Simulation summary

Pb2BiNbO6 (space group Pmm2) by PBEsol → conduction-band effective mass 0.54 m₀
Hf2TiSiO8 (space group I-4m2), shear strain of +2.4% between the [110] and [001] directions by PBEsol → conduction-band effective mass 1.68 m₀
YSc2Al2N5 (space group Immm) by rev-vdW-DF2 → conduction-band effective mass 0.32 m₀
smithsonite (ZnCO3) (space group R-3c), biaxially strained by +3% in the (10-10) plane by mBJ → conduction-band effective mass 0.82 m₀
Pb2TiSnO6 (space group P4mm) by WC → conduction-band effective mass 0.77 m₀
TiF2Cl2 (space group Cmmm), biaxially strained by -1% in the (010) plane by rev-vdW-DF2 (remark: doubtful) → conduction-band effective mass 1.41 m₀
CsMgBr3 (space group P63/mmc) by PBE+D3(BJ) → conduction-band effective mass 0.31 m₀
Zn6SnO8 (space group Fm-3m) by LDA → conduction-band effective mass 0.22 m₀
Al6N5P (space group Cm), biaxially strained by -2% in the (001) plane by r2SCAN → conduction-band effective mass 0.29 m₀
Ge2SSe (space group Pmn21) by GLLB-SC → conduction-band effective mass 0.30 m₀
Pb2ZrSnO6 (space group P4mm), -1.2% strain applied along the [001] axis by PBE → conduction-band effective mass 0.34 m₀
beta-Si3N4, biaxially strained by +2% in the (11-20) plane by PBEsol → conduction-band effective mass 0.50 m₀; vs experiment: Si3N4 (amorphous): electron mass 0.5 m_e (film, approximate value)
InGaAlP3 (space group P3m1) by r²SCAN+rVV10 → conduction-band effective mass 0.13 m₀
KAsO2 (space group R-3m) by PW91 → conduction-band effective mass 0.35 m₀
low kalsilite (KAlSiO4) by r2SCAN → conduction-band effective mass 0.50 m₀
BaPbTi2O6 (space group I4mm) by LDA+U (remark: doubtful) → conduction-band effective mass 0.71 m₀